Compound; Symmetry; Functional; Result
BaAg2BS4; I-42m; DFT (r2SCAN); S 3p-band center vs. E_F (occupied states) -2.89 eV
ordered ScAs0.8P0.2; I4/m; DFT (r2SCAN); P 3p-band center vs. E_F (occupied states) -2.70 eV
Tl2CoCr2Se6; C2/m; DFT (r2SCAN); "Cr 3d-band center vs. E_F (occupied states) -2.10 eV; Se 4p orbital occupancy per atom 4.5; Se 4p-band center vs. E_F (occupied states) -2.86 eV"
In8SnBi2; Immm; DFT (r2SCAN); "Sn 5p-band center vs. E_F (occupied states) -3.27 eV; Bi 6s orbital occupancy per atom 1.7; Bi 6s-band center vs. E_F (occupied states) -10.71 eV; Bi 6p orbital occupancy per atom 3.1; Bi 6p-band center vs. E_F (occupied states) -2.69 eV"
AgSnTe2; R-3m; r²SCAN+rVV10; "Te 5s-band center vs. E_F (occupied states) -11.33 eV; Te 5p orbital occupancy per atom 4.4; Te 5p-band center vs. E_F (occupied states) -2.88 eV"
K6TaAs4; P6_3mc; r²SCAN+rVV10; As 4p-band center vs. E_F (occupied states) -1.23 eV
Ba3Sn2Sb4; C2/m; r²SCAN+rVV10; "Sb 5s-band center vs. E_F (occupied states) -8.98 eV; Sb 5p orbital occupancy per atom 4.1; Sb 5p-band center vs. E_F (occupied states) -2.18 eV"
ordered K1.5Li0.5US3; C2/m; r²SCAN+rVV10; S 3p-band center vs. E_F (occupied states) -3.12 eV
KEu2Cd2Sb3; Pnma; r²SCAN+rVV10; "Cd 4d-band center vs. E_F (occupied states) -9.70 eV; Sb 5s orbital occupancy per atom 1.6; Sb 5s-band center vs. E_F (occupied states) -9.59 eV; Sb 5p orbital occupancy per atom 4.2; Sb 5p-band center vs. E_F (occupied states) -2.57 eV"
Y3ScCSb2; Immm; DFT (r2SCAN); "Sb 5s-band center vs. E_F (occupied states) -10.06 eV; Sb 5p orbital occupancy per atom 3.9; Sb 5p-band center vs. E_F (occupied states) -3.29 eV"
AgMgIn2Te4; Fmm2; r²SCAN+rVV10; "Te 5s-band center vs. E_F (occupied states) -11.96 eV; Te 5p orbital occupancy per atom 4.6; Te 5p-band center vs. E_F (occupied states) -3.41 eV"
Y4PtAsTe2; P2/m; r²SCAN+rVV10; "As 4p-band center vs. E_F (occupied states) -2.95 eV; Te 5s orbital occupancy per atom 1.7; Te 5s-band center vs. E_F (occupied states) -12.14 eV; Te 5p orbital occupancy per atom 4.6; Te 5p-band center vs. E_F (occupied states) -3.73 eV"